V single atom on defective free-standing 1H-WS₂ monolayer with one missing W atom was studied in r²SCAN+rVV10 (remark: not checked against measurements; leaving the opening costs more), where its through-sheet diffusion barrier from the deepest site equals 6.05 eV. Within r²SCAN+rVV10, single W adatom on a free-standing pristine hexagonal SiO₂ bilayer (remark: not checked against measurements; the top is a crossing of two electronic states; a lower site may be missing; assumes that the spin changes freely) is found to have a through-sheet diffusion barrier from the deepest site of 1.94 eV. lone Sc atom on a substrate-free pristine 1H-MoTe₂ single layer was studied in RPBE on r²SCAN+rVV10 geometries (remark: not checked against measurements; assumes that the spin changes freely), where its through-sheet diffusion barrier from the deepest site equals 2.29 eV. Within RPBE on r²SCAN+rVV10 geometries, Ir adatom on free-standing graphene with a divacancy having 4 edge C atoms substituted by O (remark: not checked against measurements; a lower state that displaces an atom of the sheet isn't counted) is found to have a through-sheet diffusion barrier from the deepest site of 1.39 eV.